Computed values

Formula  Space group  Functional  Result
ordered Zr0.5Ti0.5I3  No. 12  r2SCAN+U+rVV10  highest spin moment in any atom-centred sphere 1.48 μB
Tl2MnCl2F2  I4/mmm  r2SCAN+U+rVV10  highest spin moment in any atom-centred sphere 4.29 μB
antiperovskite MgCo3C  Pm-3m  DFT-r2SCAN  highest spin moment in any atom-centred sphere 1.23 μB
LiVO2  C2/m  r2SCAN+U  highest spin moment in any atom-centred sphere 1.48 μB
Fe1 Ga3 Rh4  No. 123  DFT-r2SCAN  highest spin moment in any atom-centred sphere 3.40 μB
Cr1 Si1 Ta1  No. 62  DFT-r2SCAN  highest spin moment in any atom-centred sphere 2.24 μB; energy difference E_non-AM − E_AM between the most stable non-altermagnetic and altermagnetic orders -237 meV per magnetic atom
Ag1 Te4 Ti2  No. 2  r2SCAN+rVV10  highest spin moment in any atom-centred sphere 0.52 μB
CaMnGe2  P21/m  DFT-r2SCAN  highest spin moment in any atom-centred sphere 3.46 μB
O12 P3 Sb1 V2  No. 15  r2SCAN+U  highest spin moment in any atom-centred sphere 1.51 μB; energy difference E_non-AM − E_AM between the most stable non-altermagnetic and altermagnetic orders -0.4 meV per magnetic atom
Cs3Ce2AcS6  C2/m  r2SCAN+rVV10  highest spin moment in any atom-centred sphere 1.00 μB
Co1 Ni2 Y3  No. 62  DFT-r2SCAN  highest spin moment in any atom-centred sphere 1.21 μB; energy difference E_non-AM − E_AM between the most stable non-altermagnetic and altermagnetic orders -12 meV per magnetic atom
Rb3Ag2NiBr9  P-3m1  r2SCAN+U+rVV10  highest spin moment in any atom-centred sphere 1.52 μB